DFT results

Cu [Fm-3m], adsorbed atomic H on the (111) surface, stepped (332) slab, no reconstruction, step type: B (close-packed, triangular microfacet), terrace width: 11.7 Å, coverage: 1 H per 7.6 Å of step, site: fcc hollow at step, H–Cu bonds: 2 terrace + 1 step foot by PBEsol → height h above the ideal (unrelaxed) step edge -1.10 angstrom, lateral position relative to the bulk-terminated step edge (lower-terrace side positive) 2.30 angstrom, nearest H–Cu separation 1.71 angstrom